{"formula": "Nb3VO8", "sg": "C222", "xc": "DFT (PBEsol)", "remark": "doubtful: it includes the strain energy of another functional's geometry", "mixing energy relative to NbO2 and VO2 in the I41/amd structure [meV per atom]": -0.353}